{"compound": "Si(100)-(2×1), with one Cl on each dimer atom", "system": "surface Si atom (bonded to Cl and 3 Si; 1.9 Å below the surface's top heavy atom; one of 8 alike)", "method": "PBEsol ΔSCF on r2SCAN+rVV10 geometries", "Si 2p3/2 BE (vs. E_vac, one-point calibration to experiment) [eV]": 105.80, "Si 2p3/2 CLS relative to the substrate component [eV]": 0.79}
{"compound": "distorted-rutile niobium(IV) oxide", "space_group": "I41/a, no. 88", "system": "bromine substitutional on oxygen (Br_{O}), 16f site, 3-fold Nb coordination, ⟨d⟩ = 2.04 Å", "method": "r2SCAN", "Bader charge on Br for defect charge state q = +1 [e]": -0.51}